Computed values

- polar orthorhombic (Pca21) HfO2 with Y on 12.5% of the cation sites and F on 6.25% of the anion sites, stress-free, one quasi-random Hf28Y4O60F4 cell: HSE06 (remark: not checked against measurements) theoretical VBM–CBM gap (counting any defect levels) 6.07 eV
- ZrO2:Al,Ce (antipolar Pbca, Al = 6.25% of cations, Ce = 3.12% of cations, compensating V_O = 1.56% of O sites), 0 GPa, Zr29Al2CeO63 quasirandom supercell, single configuration: r2SCAN (remark: not checked against measurements) theoretical VBM–CBM gap (counting any defect levels) 2.20 eV
- polar orthorhombic Hf0.5Zr0.5O2 (space group 29) with a cation-site Ce fraction of 6.25%, epitaxially strained to the (111) plane of the polar phase at -3% biaxial strain, in its own lowest-energy orientation, single Hf15Zr15Ce2O64 SQS: HSE06 on r2SCAN+rVV10 geometries (remark: not checked against measurements) theoretical VBM–CBM gap (counting any defect levels) 4.14 eV
- vacancy-compensated Yb-doped ZrO2 in the antipolar Pbca structure, 12.5% Yb on cation sites, 3.12% V_O on O sites, 0 GPa, Zr28Yb4O62 quasirandom supercell, single configuration: r2SCAN+rVV10 (remark: not checked against measurements; 4f levels left out) theoretical VBM–CBM gap (counting any defect levels) 4.20 eV
- Pca2_1 ZrO2:Si with 3.12% Si on the cation sublattice and 1.56% uncompensated O vacancies on the O sublattice, 0 GPa, Zr31SiO63 quasirandom supercell, single configuration: HSE06 on r2SCAN+rVV10 geometries (remark: not checked against measurements) theoretical VBM–CBM gap (counting any defect levels) 1.95 eV
- P42/nmc tetragonal ZrO2, Be on 3.12% of cation sites, compensating O vacancies on 1.56% of O sites, epitaxially strained to the (001) plane of the polar phase at +2% biaxial strain, in its own lowest-energy orientation, single Zr31BeO63 SQS: HSE06 on r2SCAN+rVV10 geometries (remark: not checked against measurements; the tetragonal cell is distorted, and is tetragonal only on average) theoretical VBM–CBM gap (counting any defect levels) 5.71 eV
- O-deficient, Sr-doped monoclinic ZrO2 (P21/c), 3.12% of cation sites holding Sr and 1.56% of O sites empty for charge neutrality, epitaxially strained to the (111) plane of the polar phase at +3% biaxial strain, in its own lowest-energy orientation, single Zr31SrO63 SQS: HSE06 on r2SCAN+rVV10 geometries (remark: not checked against measurements) theoretical VBM–CBM gap (counting any defect levels) 5.14 eV
- Zr-doped t-HfO2 (P42/nmc, 25% Zr on cation sites), 0 GPa, Hf24Zr8O64 quasirandom supercell, single configuration: HSE06 theoretical VBM–CBM gap (counting any defect levels) 6.12 eV
- w-AlN, at its own relaxed lattice constants: HSE06 (remark: this method missed its lab check) theoretical VBM–CBM gap 5.62 eV
- Hf-site co-substituted SrHfO3 perovskite (1 Ga + 1 Nb, 8-f.u. cell), lowest-energy config. found, stress = 0, SG P-1: LDA (remark: not checked against measurements) theoretical VBM–CBM gap 3.13 eV
- zinc blende GaN, stress-free: r2SCAN+rVV10 (remark: the same calculation in HSE06 missed its lab check) theoretical VBM–CBM gap 2.19 eV
- vacancy-compensated Cd-doped HfO2 in the antipolar Pbca structure, 3.12% Cd on cation sites, 1.56% V_O on O sites, 0 GPa, Hf31CdO63 quasirandom supercell, single configuration: HSE06 on r2SCAN+rVV10 geometries (remark: not checked against measurements) theoretical VBM–CBM gap (counting any defect levels) 4.86 eV
- vacancy-compensated Co-doped HfO2 in the antipolar Pbca structure, 3.12% Co on cation sites, 1.56% V_O on O sites, 0 GPa, Hf31CoO63 quasirandom supercell, single configuration: HSE06 on r2SCAN+rVV10 geometries (remark: not checked against measurements) theoretical VBM–CBM gap (counting any defect levels) 4.41 eV
- monoclinic (P21/c) ZrO2 with Y on 6.25% of the cation sites and compensating vacancies on 1.56% of the O sites, clamped to the polar phase's (001) plane at -2% biaxial strain, in its own lowest orientation, one quasi-random Zr30Y2O63 cell: r2SCAN (remark: not checked against measurements) theoretical VBM–CBM gap (counting any defect levels) 4.12 eV
- Al-doped polar orthorhombic Hf0.5Zr0.5O2 (Pca2₁) with Al on 6.25% of cation sites and charge-compensating vacancies on 1.56% of O sites, (111) film, +2% biaxial strain, one Hf15Zr15Al2O63 SQS: r2SCAN (remark: not checked against measurements) theoretical VBM–CBM gap (counting any defect levels) 4.02 eV
- wurtzite GaN doped with Sc (50% of all cation sites), with the dopants restricted to alternating c-planes, Ga24Sc24N48 cell at zero stress, most favorable ferroelectric switching path found without constraints in 48 formula units: HSE06 on r2SCAN+rVV10 geometries theoretical VBM–CBM gap (at the transition state) 3.10 eV
- antiparallel bilayer SnSe2 with AbC AcB stacking, strain: +2% biaxial, stacking order: bottom → top, anions: uppercase: r2SCAN+rVV10 (remark: not checked against measurements) theoretical VBM–CBM gap 1.03 eV
- AbA-BaB-stacked antiparallel bilayer with MoSe2 on top of WSe2, stacking listed bottom to top, anions in uppercase, layers strained to a common in-plane lattice constant: HSE06 on r2SCAN+rVV10 geometries (remark: not checked against measurements) theoretical VBM–CBM gap 1.69 eV
- O-deficient orthorhombic Pca2_1 HfO2 with uncompensated vacancies on 3.12% of the O sites, (001) film at 0% biaxial strain, Hf32O62 cell, lowest unconstrained path found for polarization reversal in 32 formula units: HSE06 on r2SCAN+rVV10 geometries theoretical VBM–CBM gap (at the transition state) 2.18 eV
- TiO2 (anatase), (001) layer biaxially strained by -0.5%, I41/amd space group: DD-PBE0 on r2SCAN+rVV10 geometries (remark: not checked against measurements) theoretical VBM–CBM gap 3.55 eV
- silicon-doped tetragonal Hf0.5Zr0.5O2 (P42/nmc) with 6.25% of cation sites taken by Si and 3.12% of O sites empty without charge compensation, 0 GPa, Hf15Zr15Si2O62 quasirandom supercell, single configuration: r2SCAN+rVV10 (remark: not checked against measurements; the tetragonal cell is distorted, and is tetragonal only on average) theoretical VBM–CBM gap (counting any defect levels) 1.18 eV
- magnesium- and zirconium-codoped wurtzite AlN, with 16.7% and 16.7% of cation sites occupied, respectively, (0001) film, -3% biaxial strain, one Al32Mg8Zr8N48 SQS: r2SCAN+rVV10 (remark: the same calculation in HSE06 missed its lab check) theoretical VBM–CBM gap (counting any defect levels) 2.41 eV
- P42/nmc tetragonal ZrO2, Nd on 18.8% of cation sites, compensating O vacancies on 4.69% of O sites, 0 GPa, Zr26Nd6O61 quasirandom supercell, single configuration: PBEsol (remark: not checked against measurements; the tetragonal cell is distorted, and is tetragonal only on average; nearer to cubic than to tetragonal; 4f levels left out) theoretical VBM–CBM gap (counting any defect levels) 3.63 eV
- layered hexagonal (held flat) GaN with Gd on 33.3% of the cation sites, stress-free, one quasi-random Ga32Gd16N48 cell: HSE06 on r2SCAN+rVV10 geometries (remark: this method missed its lab check; 4f levels left out) theoretical VBM–CBM gap (counting any defect levels) 2.20 eV
- wurtzite GaN doped with 4.17% Lu on the cation sites, stress-free, single Ga46Lu2N48 special quasirandom structure, lowest-barrier path found without constraints for polarization reversal in 48 formula units: HSE06 on r2SCAN+rVV10 geometries theoretical VBM–CBM gap (at the transition state) 3.04 eV
- B1-phase Ga0.75Sc0.25N with Al occupying 33.3% of cation sites, 0 GPa, Ga20Al16Sc12N48 quasirandom supercell, single configuration: HSE06 on r2SCAN+rVV10 geometries (remark: this method missed its lab check) theoretical VBM–CBM gap (counting any defect levels) 3.31 eV
- monoclinic CuF2 (space group P2_1/c, no. 14): optB88-vdW//rev-vdW-DF2 (remark: open d shells are described poorly without a U; on a k-mesh that can miss the band edges) theoretical VBM–CBM gap 0.54 eV
- P42/nmc tetragonal HfO2, Yb on 18.8% of cation sites, compensating O vacancies on 4.69% of O sites, 0 GPa, Hf26Yb6O61 quasirandom supercell, single configuration: HSE06 (remark: not checked against measurements; the tetragonal cell is distorted, and is tetragonal only on average; nearer to cubic than to tetragonal; 4f levels left out) theoretical VBM–CBM gap (counting any defect levels) 5.91 eV
- rock salt Ga0.75Sc0.25N with In on 12.5% of the cation sites, stress-free, one quasi-random Ga30Sc12In6N48 cell: HSE06 on r2SCAN+rVV10 geometries (remark: this method missed its lab check) theoretical VBM–CBM gap (counting any defect levels) 2.51 eV
- tetragonal (P42/nmc) HfO2 with Ti on 6.25% of the cation sites, clamped to the polar phase's (111) plane at +3% biaxial strain, in its own lowest orientation, one quasi-random Hf30Ti2O64 cell: HSE06 on r2SCAN+rVV10 geometries (remark: not checked against measurements; the tetragonal cell is distorted, and is tetragonal only on average) theoretical VBM–CBM gap (counting any defect levels) 4.96 eV
- Hf-substituted perovskite SrTiO3 (1 Hf on Ti sites per 4 formula units), (001) layer biaxially strained by -1%, P4 space group: HSE06 on r2SCAN+rVV10 geometries (remark: not checked against measurements; functionals give different space groups; for one orientation of the dopants) theoretical VBM–CBM gap 3.60 eV
- rutile TiO2 with 2 Y for Ti and 1 O vacancy in 8 formula units, lowest arrangement found, (001) film at -2% biaxial strain, space group Imm2: DD-PBE0 on r2SCAN+rVV10 geometries (remark: not checked against measurements) theoretical VBM–CBM gap 4.29 eV